First-principles data

compound; symmetry; theory; elastic stiffness constant C44 [GPa]; ν_VRH; polycrystalline P-wave velocity [km s⁻¹]; transverse wave speed cT in a polycrystalline solid [km s⁻¹]; Debye characteristic temperature from elastic data [K]; lab value
cubic Zr-Cu-In compound ZrCu2In; Fm-3m, cubic; DFT-PBEsol; 78.78; 0.316; 4.894; 2.538; 335.8; -
CsCl-type InPd; -; DFT-PBE; 44.99; 0.386; 3.845; 1.657; 212.5; -
Pd; Fm-3m; DFT-PBE; 64.67; 0.381; 4.456; 1.955; 264.3; C44 71.2 GPa (0 K, adiabatic), Poisson's ratio 0.39 (fcc, 298 K, annealed), longitudinal speed of sound 4.64 km/s (cubic, 0 K), transverse speed of sound 1900 m/s (fcc), Debye temperature 274 K (bulk value)
tetragonal TiVC2 (titanium vanadium carbide); P4/mmm, tetragonal; PET-OMat-S (machine-learned potential); 177.6; 0.218; 10.04; 6.028; 935.7; -